[HSE06 on r2SCAN geometries] amorphous InGaZnO4, Zn atom (neighbours O at 1.96, 1.97, 1.97 and 2.08 Å; H at 1.73 Å; nearest metal Zn at 2.79 Å; 1.73 Å from the defect) at interstitial H (charge 0; as H on metal; nearest metals Zn at 1.7 Å, Zn at 1.8 Å, In at 2.4 Å, Zn at 2.5 Å and In at 3.2 Å) (remark: a learned potential made the glass; this form is never the stable one in HSE06): net s spin on the atom (in its PAW sphere) = -0.009 electrons, net p spin on the atom (in its PAW sphere) = 0.001 electrons, net d spin on the atom (in its PAW sphere) = 0.056 electrons
[r2SCAN+rVV10] α-cristobalite SiO₂(101) surface with 4.9 single silanol groups per nm², C atom (in C9H23HfN2O; bonded to 2 H, N and C; one of 2 alike) of the adsorbed product of the step O-Hf(NEtMe)3* + iPrOH → O-Hf(NEtMe)2(OiPr)* + HNEtMe (earlier: Hf(NEtMe)4 binds at O-H and loses NEtMe as HNEtMe), at a coverage of 0.61/nm² (remark: the product may have lower forms): bond length C-H = 1.10 Å, bond length C-N = 1.46 Å, bond length C-C = 1.53 Å, height above the adsorbate-free surface's top heavy atom = 2.2 Å
[PBE0-D3(BJ)//ωB97X-D3(BJ)] gas-phase addition reaction Rh[MeC(NMe)2](CO) + HCl → RhH[MeC(NMe)2]Cl(CO), Me-amd: N,N'-dimethylacetamidinate (remark: the same calculation in ωB97M-V missed its lab check on transition metals' reaction enthalpies): reaction enthalpy at 298 K = -139.2 kJ/mol
[harmonic transition-state theory on optB88-vdW//rev-vdW-DF2] AlH(CH₃)₂Cl(ads) + Ti(CH₃)Cl₂(ads) → Al(CH₃)₂Cl(ads) + TiH(CH₃)Cl₂(ads) on Al-terminated γ-TiAl(110) (remark: the same calculation in rev-vdW-DF2 missed its lab check on barriers; a bond is so stretched that an adsorbate may be little more than its pieces; the saddle is only one stage's, and another may be higher; the barrier may be far too high, as the path may not begin at the reactant's lowest pose; the path may not begin at the reactant's pose; DFT didn't follow the whole path): log10 of the forward rate constant in s⁻¹ (200 °C, per site at unit coverages) = 9.0, log10 of the forward rate constant in s⁻¹ (300 °C, per site at unit coverages) = 9.5, log10 of the forward rate constant in s⁻¹ (400 °C, per site at unit coverages) = 9.9
[r2SCAN+rVV10//rev-vdW-DF2] Pt(CH₂CHCH) adsorbate on PtSi(011) with Si termination, indexed with axes b < a < c (remark: the same calculation in rev-vdW-DF2 missed its lab check): formation energy (against Pt(s), CH4(g) and H2(g)) = 2.52 eV
[transition-state theory on r2SCAN+rVV10] bare Mo(110) slab, reaction MoCl5 → MoCl5* (between the inhibitors) at a full inhibitor layer of butanal (bound by butanal → C4H7O* + ½ H2; 5.9 per nm²), less one molecule per cell,, 1.54 nm² surface unit cell, gas-phase pressure of 10 Pa (remark: not checked against measurements; each molecule is taken to wait as the bound ion; from a constrained structure, not a true saddle; other bonds change too; the adsorbed precursor is ionized, so this holds only at about one per cell; the inhibitors move aside, over an unknown barrier; the product can fall back, so it assumes a further step that takes 1 s; the top may be a constrained point on the way into the layer; with estimated vibrations): log10 of the net rate per site in s⁻¹, ignoring competing reactions (250 °C) = -1.4, log10 of the net rate per site in s⁻¹, ignoring competing reactions (400 °C) = -1.7, log10 of the net rate per site in s⁻¹, ignoring competing reactions (550 °C) = -3.8
[DD-PBE0 on HSE06 geometries] zincblende InP, substitutional oxygen on the phosphorus site, charge 0, spin 1/2, about Td symmetry, nucleus: P with 4 In at 2.55 to 2.58 Å, 4.09 Å from the atom with the most spin, mean of 12 alike (remark: the isotropic part lacks core polarization): isotropic ³¹P hyperfine coupling a = 46.2 MHz, axial ³¹P hyperfine coupling b (A∥ = a + 2b) = 6.02 MHz
[RPBE//r2SCAN+rVV10] Si(111) with one H bonded to every outermost Si atom, etch step (*Si)SiF3 → *SiF + SiF2(g) (SiF2 leaving), periodic surface cell, 1.15 nm² in area (remark: r2SCAN+rVV10 missed its lab check on desorption): reaction energy (to the separated products) = 1.62 eV, desorption energy of the gaseous product = -0.08 eV
[r2SCAN+rVV10] Co(0001) (clean surface), C atom (bonded to O and Mo, and to 3 Co of the surface; one of 2 alike) of intact adsorbed Mo(CO)6, at a coverage of 1.19/nm² (remark: at best metastable, as a reacted form is lower): bond length C-O = 1.23 Å, bond length C-Mo = 2.28 Å, shortest bond length C-Co (to the surface) = 1.95 Å, longest bond length C-Co (to the surface) = 2.08 Å, height above the adsorbate-free surface's top heavy atom = 1.6 Å
[ωB97X-D3(BJ)] the transition state of the gas-phase ligand exchange GeH4 + Zn(C2H5)2 → GeH3CH2CH3 + ZnH(C2H5), singlet path: Ge-H distance (breaking bond) = 1.88 Å, Ge-H Mayer bond order (breaking bond) = 0.32, Zn-C distance (breaking bond) = 2.15 Å, Zn-C Mayer bond order (breaking bond) = 0.55, Ge-C distance (forming bond) = 2.40 Å, Ge-C Mayer bond order (forming bond) = 0.44
[scalar-relativistic Hartree-Fock] two-atom system of uncharged Kr and Os in free space, zero of energy at infinitely separated atoms, lowest electronic state obtained (remark: not checked against measurements): interaction energy (0.35 Å apart) = 9316.8 eV, interaction energy (0.4 Å apart) = 6401.7 eV, interaction energy (0.45 Å apart) = 4519.3 eV, interaction energy (0.5 Å apart) = 3221.6 eV, interaction energy (0.6 Å apart) = 1690.9 eV, interaction energy (0.7 Å apart) = 961.6 eV
[DFT (PBEsol)] Ir_5 cluster on uncovered β-Mo₂N(001), most stable three-dimensional or standing geometry: shortest Ir-Ir distance within the cluster = 2.46 Å, shortest distance to a surface N atom = 1.93 Å, net Bader charge on the cluster = -2.27 e, net Hirshfeld spin moment on the cluster = 0.0 μB, adhesion energy against the free cluster frozen in this shape (positive if bound) = 19.35 eV
[BEEF-vdW on rescaled rev-vdW-DF2 geometries] Pt in place of one Si atom in the top plane of the Si/Ti-terminated C54-TiSi2(131) surface, crystal axes a, b, c in order of increasing length (remark: the same calculation in rev-vdW-DF2 missed its lab check on pure metals): substitution energy (Pt taken from solid Pt, Si returned to solid Si) = -0.11 eV, segregation energy (from the like site 4.6 Å deep, negative if this site is favored) = -0.99 eV
[ωB97M-V//ωB97X-D3(BJ)] gas-phase dissociation GaMe3(NH3)⁺ → GaMe2(NH3)⁺ + CH3 (remark: not checked against measurements): dissociation energy at 0 K = 0.41 eV
[PBEsol (partly with r2SCAN force constants) + T-matrix and Boltzmann transport] zincblende BP, substitutional hydrogen on the phosphorus site, charge q = 0, with off-site relaxation of H, n_def = 1×10²⁰ cm⁻³ (remark: the same calculation in r2SCAN missed its lab check; from a small supercell, whose images affect the defect strongly): lattice thermal conductivity at 300 K (with only the defect's mass change) = 336 W/(m K), lattice thermal conductivity at 300 K (with only the defect's force-constant change) = 132 W/(m K)
[optB88-vdW//rev-vdW-DF2] Cu4Al (P213): formation energy = -0.12 eV per atom
[CCSD(T)//ωB97X-D3(BJ)] reaction OsO₂Cl₂(g) → OsO₂Cl(g) + Cl(g) (remark: not checked against measurements; some of this molecule's thresholds have a large triples correction): bond dissociation energy at 0 K = 2.46 eV
[r2SCAN + Boltzmann transport (3- and 4-phonon and isotope scattering)] zincite (ZnO) (remark: not checked against measurements): lattice thermal conductivity at 300 K (perpendicular to c) = 46.5 W/(m K), lattice thermal conductivity at 300 K (along c) = 51.2 W/(m K) [experiment: thermal conductivity = 54 W/(m K) (single crystal, along c, 300 K)]
[HISS] beta-Si₃N₄, native nitrogen interstitial, spin magnetic moments of 0 and 1 μB in charge states +1 and 0, respectively (remark: such values missed their lab check): relaxation energy (charge +1, from the geometry of charge 0) = 1.14 eV, Huang Rhys factor (charge +1, from the geometry of charge 0) = 13, effective phonon energy (charge +1, along the +1/0 configuration coordinate) = 84 meV, relaxation energy (charge 0, from the geometry of charge +1) = 1.22 eV, Huang Rhys factor (charge 0, from the geometry of charge +1) = 13, effective phonon energy (charge 0, along the +1/0 configuration coordinate) = 87 meV
[PBE0-D3(BJ)/SMD//B3LYP-D4] Hf–N bond cleavage in Hf(OH)₃-NHHf(OH)₃ (a cluster model of an oxidized hafnium nitride surface) by H₃PO₄ in aqueous solution, extra explicit waters: 3, etchant: 1 M, path: new group binds to the metal first (remark: this method missed its lab check; the change with temperature is unreliable; rough, as its top isn't a saddle; the metal has fewer neighbors than in many solids, so may react far more easily than its film; the metal may hold too few waters; ωB97M-V's barriers on metals are below measured ones; forms with a further bridge, which can be much lower, were left out): log10 of the Eyring rate per bond in s⁻¹ (80 °C, 1 mol/L of etchant) = 3.1, log10 of the Eyring rate per bond in s⁻¹ (160 °C, 1 mol/L of etchant) = 5.0
[r2SCAN+rVV10] slab model of the monoclinic Hf₀.₅Zr₀.₅O₂ (1̄11) surface (P21/c, free-standing, 5 cation layers), alternating Hf and Zr planes, 1 H₂O adsorbed per 44 Å² cell on each surface (remark: not checked against measurements; sensitive to the arrangement of H; the k-mesh can miss a band edge): electron affinity (from the bulk band edge, face with the higher vacuum level) = 2.75 eV, electron affinity (from the bulk band edge, face with the lower vacuum level) = 2.18 eV
[r2SCAN on r2SCAN+rVV10 geometries] unsupported (001) thin film of I41/amd anatase TiO₂ with a thickness of 6 metal-atom layers, 2×2 cell, with 1 × (O replaced by 2 Cl) on each face per 57 Å² cell (remark: not checked against measurements; these methods wrongly put other TiO2 phases below rutile): energy relative to the bulk rutile (P42/mnm) phase and free HCl and H2O at 0 K = 164.7 meV per cation, energy of the crystal that it was cut from relative to the bulk rutile (P42/mnm) phase = -42.5 meV per cation
[r2SCAN ΔSCF on r2SCAN+rVV10 geometries] hydroxylated monoclinic HfO₂(1̄11) surface (2.3 terminal OH/nm², 2.3 bridging OH/nm²), C atom (bonded to 2 H and 2 C) of intact adsorbed (2,4-dimethylpentadienyl)(ethylcyclopentadienyl)ruthenium, at a coverage of 0.76/nm² (remark: its lab check passed, but had no case like this): core-level C 1s binding energy (from the vacuum level of the adsorbate-free surface, calibrated to one measured line) = 290.14 eV
[ωB97M-V//ωB97X-D3(BJ)] gaseous ZnMe(O2CH), name: (formato)(methyl)zinc: C 2p share of the orbital emptied by vertical ionization = 62 %, O 2p share of the orbital emptied by vertical ionization = 16 %, Zn 4s share of the orbital emptied by vertical ionization = 8 %, H 1s share of the orbital emptied by vertical ionization = 6 %, share of the orbital emptied by vertical ionization that lies outside the free atoms' occupied shells = 5 %, root-mean-square radius of the orbital emptied by vertical ionization = 1.9 Å